Simulation summary

With r2SCAN+rVV10, we obtain for rhombohedral CsTmS₂ [R3̄m] (at 300 K) a lattice thermal conductivity of 4.3 W/(m K), an isotopically pure lattice thermal conductivity of 4.3 W/(m K), a lattice thermal conductivity in 100 nm grains of 3.0 W/(m K), a lattice thermal diffusivity of 3.0 mm²/s, an isochoric heat capacity of 1.41 MJ/(m³ K) and a heat capacity weighted anharmonic linewidth percent of frequency of 1.7.